Simulation summary

LC-ωPBE-D3(BJ)/SMD//B3LYP-D4 gives HBr-induced splitting of Al(OH)₂(H₂O)-PH₂ (AlP model cluster) at its Al–P bond under aqueous conditions (via initial addition of the incoming ligand to the metal, 1 M etchant as a preformed complex, 3 added explicit waters) (remark: this method missed its lab check; in ωB97M-V/SMD it lies below a neighboring minimum, so is no barrier from that side; includes the metal's uptake of water; the metal may hold too few waters) a G(TS3, Al-P breaking) − ΣG(isolated reactants) at 25 °C of -61.4 kJ mol⁻¹.